Simulation summary

## Nb3Te in Pm-3n, point defect Y_Nb, 1 of 24 replaced
HSE06 results
density of states within about 0.4 eV of the Fermi level: 0.389 states/eV per atom

## In2AuNi in P-3m1
PBEsol results
volume: 19.3 Å³/atom

## Ga2Rh2Ge in P-3m1
r2SCAN results
lattice constant a: 4.137 Å
lattice constant c: 5.225 Å
density: 8.961 g/cm³
mean distance to the nearest neighbour: 2.514 Å
shortest distance between two atoms: 2.513 Å

## Si11C in Pmm2, neutral point defect V_Si (site 7 of 7), 48-atom cell, Si-rich growth conditions
LDA results
remark: doubtful: it includes the strain energy of another functional's geometry
defect formation energy: 1.85 eV

## SnZr2Mg in I4/mmm
PBEsol results
bulk modulus: 95 GPa

## NiAs-type SnIr, (010) slab, thickness t = 10.3 Å
SOGGA results
surface energy: 1.47 J/m2

## ZrAu6Ag in C2/m, neutral Ag vacancy, 32-atom cell, from the pure elements
SevenNet-0 (machine-learned potential) results
defect formation energy: 0.38 eV

## BiCu3Se4 in Pmn21, point defect Zn_Cu (site 1 of 2), 1 of 12 replaced
SOGGA results
density of states within about 0.4 eV of the Fermi level: 0.602 states/eV per atom

## chalcopyrite GaCuSe2, point defect Mo_Ga, Mo doping level: 12.5%
PBEsol+DMFT results
largest lasting moment of a d shell in the paramagnet: 1.059 μB
largest instantaneous moment of a d shell: 1.820 μB

## Lu2Te3 in R-3, point defect Sc_Lu (site 2 of 3), 1 of 12 replaced
HSE06 results
substitution energy: 0.31 eV

## TlCuHfS3 in Cmcm, (110) surface, 3.5 Å film
vdW-DF3-opt2 results
electron affinity: 4.65 eV

## Ga2ZnIr3 in P4/mmm, point defect Cd_Zn, 1 of 4 replaced
r2SCAN results
density of states within about 0.4 eV of the Fermi level: 0.193 states/eV per atom

## GaZnTiZr in I-4m2, point defect Li_Ga, Li doping level: 20%
HSE06 results
density of states within about 0.4 eV of the Fermi level: 0.573 states/eV per atom

## InAu4Ca5 in P4/mmm, point defect Pd_Au (site 2 of 2), 1 of 16 replaced
r2SCAN results
density of states within about 0.4 eV of the Fermi level: 0.523 states/eV per atom

## Sc2YCaSe4 in P2/m, neutral point defect Y_i, supercell size: 32 atoms, reference: pure elements
AM05 results
remark: doubtful: it includes the strain energy of another functional's geometry
defect formation energy: 3.28 eV

## ScYSe2 in R-3m, point defect Te_Se, 1 of 14 replaced
LDA results
density of states within about 0.4 eV of the Fermi level: 0.571 states/eV per atom